Computed values

According to r2SCAN, ordered CuGaTe0.5S1.5 (C2) has an EFG Vzz (Cu) of 1.90 ×10²¹ V/m², a Cu-site field-gradient asymmetry parameter of 0.23, a magnitude of CQ(Cu) of 10.1 MHz, a highest-frequency Cu NQR line of 5.10 MHz, an EFG Vzz (Ga) of 0.78 ×10²¹ V/m² and a Ga-site field-gradient asymmetry parameter of 0.19.